DFT results

[HSE06 hybrid DFT] tetragonal HgTl2SiPo4 in I-42m, No. 121: calculated Eg^dir = 0.54 eV
[r2SCAN+rVV10] orthorhombic K2NiO3 in Cmcm, No. 63: calculated Eg^dir = 0.71 eV
[HSE06 hybrid DFT] tetragonal CuZn2AlPo4 in I-42m, No. 121: calculated Eg^dir = 0.58 eV
[HSE06 hybrid DFT] trigonal Bi2Hf2S7 in P-3m1, No. 164: calculated Eg^dir = 1.91 eV
[HSE06 hybrid DFT] monoclinic KSi2O3N in P2_1, No. 4: calculated Eg^dir = 6.05 eV
[HSE06 hybrid DFT] KNiF4 in Pbam: calculated Eg^dir = 2.90 eV
[HSE06 hybrid DFT] tetragonal BaTiO3 in P4mm: calculated Eg^dir = 3.77 eV [experiment: smallest direct gap = 3.13 eV (tetragonal, single crystal, 298 K, from k^2 extrapolation, optical absorption edge)]
[HSE06 hybrid DFT] tetragonal PdGa2S4 in P4_2/mnm, No. 136: calculated Eg^dir = 2.69 eV
[HSE06 hybrid DFT] rock-salt CsCl in Fm-3m: calculated Eg^dir = 6.31 eV [experiment: CsCl (Pm-3m): band gap = 8.3 eV]
[DFT (PBE)] LuI3 in R-3: calculated Eg^dir = 3.36 eV [experiment: band gap = 4.2 eV]
[HSE06 hybrid DFT] rhombohedral Rb4CuAuC4 in R-3m, No. 166: calculated Eg^dir = 3.63 eV, crystallographic density Dx = 3.67 g cm⁻³, signed distance to the hull of all other phases (positive above) = 297 meV atom⁻¹
[r2SCAN meta-GGA] tetragonal Be11C4N2 in P-4m2, No. 115: calculated Eg^dir = 1.93 eV
[HSE06 hybrid DFT] tetragonal LiBaPb2MgF9 in I4mm, No. 107: calculated Eg^dir = 6.28 eV, crystallographic density Dx = 6.55 g cm⁻³
[HSE06+D3] hexagonal NbBr5 in P6_3/mmc, No. 194: calculated Eg^dir = 2.97 eV, crystallographic density Dx = 3.82 g cm⁻³, signed distance to the hull of all other phases (positive above) = 61 meV atom⁻¹ [experiment: NbBr5 (phase not stated): density = 4.36 g/cm³]
[HSE06 hybrid DFT] rhombohedral TiI2F2 in R3, No. 146: calculated Eg^dir = 2.03 eV
[DFT (PBE)] Li2Ti2O5 in Ccc2: calculated Eg^dir = 3.91 eV
[HSE06 hybrid DFT] orthorhombic ThI2Br2 in Imma, No. 74: calculated Eg^dir = 3.50 eV
[HSE06 hybrid DFT] monoclinic Ag2Te4IBr in C2, No. 5: calculated Eg^dir = 1.64 eV
[DFT (PBE)] Co3FeO6 in R3: calculated Eg^dir = 0.27 eV
[r2SCAN meta-GGA] orthorhombic Zn3Si2S7 in C222_1, No. 20: calculated Eg^dir = 3.73 eV
[HSE06 hybrid DFT] tetragonal K4NiSn4 in P4_2/n, No. 86: calculated Eg^dir = 0.79 eV
[r2SCANh] tetragonal Ac2SeF4 in P4mm, No. 99: calculated Eg^dir = 3.59 eV, crystallographic density Dx = 6.93 g cm⁻³, signed distance to the hull of all other phases (positive above) = 218 meV atom⁻¹
[HSE06 hybrid DFT] orthorhombic NaTlCa2S4 in Cmmm, No. 65: calculated Eg^dir = 1.49 eV
[PBE0] rhombohedral CaLa6Zr6F44 in R3, No. 146: calculated Eg^dir = 9.40 eV, crystallographic density Dx = 3.31 g cm⁻³
[HSE06 hybrid DFT] monoclinic Al3B2P5O20 in C2, No. 5: calculated Eg^dir = 8.18 eV
[HSE06 hybrid DFT] orthorhombic K3LuSb2 in Ibam, No. 72: calculated Eg^dir = 1.64 eV
[HSE06 hybrid DFT] BaMgZnP2 in P3m1: calculated Eg^dir = 1.89 eV, crystallographic density Dx = 4.07 g cm⁻³, signed distance to the hull of all other phases (positive above) = 16 meV atom⁻¹
[HSE06 hybrid DFT] YCuZnP2 in P3m1: calculated Eg^dir = 1.38 eV
[r2SCAN meta-GGA] monoclinic Be2(PO4)F in P2_1, No. 4: calculated Eg^dir = 7.43 eV
[HSE06 hybrid DFT] tetragonal Ra3SiO5 in I4/mcm, No. 140: calculated Eg^dir = 4.59 eV
[HSE06 hybrid DFT] triclinic CaAuF5 in P-1, No. 2: calculated Eg^dir = 4.70 eV
[r2SCAN meta-GGA] orthorhombic RbMn2P2H in Cmcm, No. 63: calculated Eg^dir = 0.67 eV